DFT results

In the lab, Bi2Te3 (R-3m) shows an ionisation energy of 5.3 eV (photoemission threshold). We ran r2SCAN+D4 on a sheet of Bi2Te3 (R-3m) (1 layer) and found that its ionization potential (IP) is 5.63 eV.
We ran PBE on the (100) surface of MgSiO3 (C2/m) (6.3 Å film) and found that its ionization potential (IP) is 7.71 eV.
We ran rVV10 on a sheet of rhombohedral SnZnSSe (R3m) (2-layer-thick film) (remark: doubtful) and found that its ionization potential (IP) is 5.32 eV.
We ran r2SCAN+D4 on a (0 1 0)-oriented monoclinic Be3ZnSTeSe2 surface (Cm) (7.6 Å thick layer) and found that its ionization potential (IP) is 6.36 eV.
When a sheet of Mo2SSe3 (P2/m) (1 layer) is calculated with LDA (remark: doubtful), the ionization potential (IP) is 5.92 eV.
We ran HSE06 on the (010) surface of Pb5S4Te (C2/m) (4.3 Å film) and found that its ionization potential (IP) is 5.21 eV.
We ran HSE06@PBE on a sheet of rhombohedral ordered InSe0.5S0.5 (R3m) (4-layer-thick film) (remark: doubtful) and found that its ionization potential (IP) is 6.30 eV.
We ran PBEsol on a (11-20)-oriented rhombohedral ordered Mg0.5Zn0.5O surface (R3m) (6.5 Å thick layer) and found that its ionization potential (IP) is 5.37 eV.
When a (1 0 0)-oriented monoclinic ordered Hf0.5Zr0.5O2 surface (P2_1) (10.2 Å thick layer) is calculated with PBEsol, the ionization potential (IP) is 7.34 eV.
We ran PBE on the (11-20) surface of CdHgSeTe (P3m1) (6.8 Å film) and found that its ionization potential (IP) is 5.44 eV.
When a (1 0 0)-oriented tetragonal potassium copper manganese sulfide KCuMnS2 surface (I-4m2) (7.8 Å thick layer) is calculated with PBEsol, the ionization potential (IP) is 3.55 eV.
We ran PBEsol on a (11-20)-oriented rhombohedral ordered ZnS0.5Se0.5 surface (R3m) (5.8 Å thick layer) and found that its ionization potential (IP) is 5.82 eV.